First-principles data

| formula | symmetry | system | functional | largest shift of a host atom [Å] |
|---|---|---|---|---|
| CuSbSnS₄ | Imma | neutral sulfur self-interstitial, supercell of 28 atoms | DFT (r2SCAN) | 1.329 |
| filled skutterudite Co₄SnSb₁₂ | - | neutral vacancy on the antimony sublattice, supercell of 34 atoms | DFT (r2SCAN) | 3.325 |
| intermetallic RuPt₄ | I4/m | neutral hydrogen interstitial, supercell of 30 atoms | DFT (r2SCAN) | 0.047 |
| intermetallic W₂Rh₃Co₃ | P6̄m2 | neutral hydrogen interstitial, supercell of 24 atoms | DFT-PBEsol | 0.049 |
| Sr11Ca | P4/mmm | neutral Sr interstitial, 24-atom cell | DFT (r2SCAN) | 2.162 |
| intermetallic MgLaCu₂Ga₂ | C2/m | neutral helium interstitial, supercell of 24 atoms | DFT (r2SCAN) | 0.318 |
| ordered NbW₀.₅Mo₀.₅Si₄ | Cmm2 | neutral hydrogen interstitial, supercell of 36 atoms | DFT (r2SCAN) | 0.134 |
| Ag3VSe4 | P-43m | neutral Se interstitial, 32-atom cell | DFT (r2SCAN) | 0.843 |
| ordered In₁.₅Ga₁.₅N₂As | Cm | neutral antisite gallium on the indium sublattice (next to 1 N), supercell of 36 atoms | DFT (r2SCAN) | 0.183 |
| lead cadmium tin selenide (Pb₂CdSnSe₄) | R3̄m | neutral copper interstitial, supercell of 32 atoms | DFT (r2SCAN) | 0.272 |
| Cs₅Nb₂S₄Br₉ | Immm | neutral niobium self-interstitial, supercell of 40 atoms | hybrid DFT (HSE06) | 1.749 |
| ordered Ga₀.₃₇₅Al₀.₆₂₅P₀.₂₅As₀.₇₅ | R3m | neutral hydrogen interstitial, supercell of 48 atoms | DFT (r2SCAN) | 0.222 |